Compound  Space group  Theory  Elastic modulus C44 [GPa]  Poisson's ratio (Hill)  Polycrystalline longitudinal elastic wave velocity vl [km/s]  Polycrystalline transverse sound velocity [km/s]  Debye temperature from elastic wave velocities [K]
tetragonal CoPd2Fe  P4/mmm, #123  PET-OMat-S (machine-learned potential)  102.9  0.283  5.052  2.779  386.8